formula	case	theory	remark	result
bare Ru(0001) surface	surface Ru atom (bonded to 9 Ru, and to N of the adsorbate; 0.1 Å above the adsorbate-free surface's top heavy atom; one of 2 alike) beside intact adsorbed NH2, at a coverage of 0.99/nm²	r2SCAN ΔSCF on r2SCAN+rVV10 geometries	-	Ru 3d5/2 binding energy (referenced to the Fermi level, calibrated to one measured line) 279.83 eV; Ru 3d5/2 binding energy shift relative to the substrate peak -0.17 eV; initial-state Ru 3d5/2 chemical shift referenced to the substrate signal -0.11 eV; final-state component of the Ru 3d5/2 CLS (referenced to the substrate line) -0.06 eV
clean RuAl(110) slab	surface Ru atom (bonded to H, 6 Al and 4 Ru, and to C of the adsorbate; 0.1 Å above the adsorbate-free surface's top heavy atom; one of 2 alike) beside intact adsorbed (2,4-dimethylpentadienyl)(ethylcyclopentadienyl)ruthenium, at a coverage of 1.00/nm²	RPBE ΔSCF on r2SCAN+rVV10 geometries	its lab check passed, but had no case like this; partly dissociated, with a bond stretched by over 18%; its calibration, in a metal, may not carry over	Ru 3d5/2 binding energy (referenced to the Fermi level, calibrated to one measured line) 278.81 eV